Simulation summary

compound  space group  system  theory  result
monoclinic hafnia  -  substitutional Sc on the Hf site, defect charge of -1  PBEsol  distance from Sc to O (the 2 nearest O) 2.05 Å; stretching force constant between Sc and O (the 2 nearest O) 4.0 eV/Å²; distance from Sc to O (the 3rd nearest O) 2.15 Å; stretching force constant between Sc and O (the 3rd nearest O) 2.1 eV/Å²; distance from Sc to O (the 4th nearest O) 2.17 Å; stretching force constant between Sc and O (the 4th nearest O) 1.7 eV/Å²
B1 magnesia  -  substitutional Sc on the Mg site, defect charge of +1  PBEsol  distance from Sc to O (the 6 nearest O) 2.10 Å; stretching force constant between Sc and O (the 6 nearest O) 3.6 eV/Å²
indium gallium zinc oxide  R3m  substitutional Sc on the Zn site, ordered host, defect in charge state +1  r2SCAN  distance from Sc to O (the 3 nearest O) 2.01 Å; stretching force constant between Sc and O (the 3 nearest O) 9.2 eV/Å²; distance from Sc to O (the 4th nearest O) 2.02 Å; stretching force constant between Sc and O (the 4th nearest O) 8.1 eV/Å²; distance from Sc to O (the 5th nearest O) 2.31 Å; stretching force constant between Sc and O (the 5th nearest O) 0.7 eV/Å²
wurtzite zinc(II) oxide  -  substitutional Sc on the Zn site, defect charge of +1  PBEsol  distance from Sc to O (the 3 nearest O) 1.99 Å; stretching force constant between Sc and O (the 3 nearest O) 10.3 eV/Å²; distance from Sc to O (the 4th nearest O) 2.00 Å; stretching force constant between Sc and O (the 4th nearest O) 9.7 eV/Å²
sapphire (aluminum oxide)  -  substitutional Sc on the Al site, uncharged  PBEsol  distance from Sc to O (the 3 nearest O) 1.97 Å; stretching force constant between Sc and O (the 3 nearest O) 10.8 eV/Å²; distance from Sc to O (the 4th to 6th nearest O) 2.13 Å; stretching force constant between Sc and O (the 4th to 6th nearest O) 3.6 eV/Å²